{"compound": "rhombohedral perovskite lanthanum aluminate", "system": "-1.6% [0001] uniaxial strain", "method": "DFT (r2SCAN)", "remark": "without LO-TO splitting", "highest-frequency Γ mode without LO–TO splitting [1/cm]": 777}
{"compound": "ScGe (scandium monogermanide)", "space_group": "P21/m, no. 11", "method": "DFT (PBEsol)", "volume [Å³/atom]": 19}
{"compound": "GaMn3Hf2", "space_group": "R-3m, no. 166", "system": "+0.5% (0001) biaxial strain", "method": "mBEEF", "volume [Å³/atom]": 14}
{"compound": "Co3IrRu2Ta2", "space_group": "C2/m, no. 12", "method": "DFT (PBEsol)", "E_form [eV/atom]": -0.3}
{"compound": "NbY6O12", "space_group": "R-3, no. 148", "method": "hybrid DFT (HSE06)", "E_form [eV/atom]": -3.4}
{"compound": "Sc2C", "space_group": "P63/mmc", "method": "DFT (PBEsol)", "volume [Å³/atom]": 18}
{"compound": "NbWO4", "space_group": "P2/m", "method": "rVV10", "lowest zone-centre optic mode frequency (negative when imaginary) [1/cm]": -280.0}
{"compound": "Bi4Sb2Se3", "space_group": "P-3m1, no. 164", "system": "with the lattice vectors of Bi4As2Se3", "method": "r2SCAN+D3(BJ)", "computed Eg^dir [eV]": 0.647}
{"compound": "In4NP2Sb", "space_group": "P3m1, no. 156", "method": "TM", "volume [Å³/atom]": 25}
{"compound": "Zn5HgS3Te3", "space_group": "P3m1, no. 156", "method": "DFT (r2SCAN)", "E_form [eV/atom]": -0.6}
{"compound": "Tb2O2S (terbium oxysulfide)", "space_group": "P-3m1, no. 164", "method": "HISS", "volume [Å³/atom]": 17}
{"compound": "Na2InGaS4", "space_group": "I-4", "method": "hybrid DFT (HSE06)", "E_form [eV/atom]": -1.0}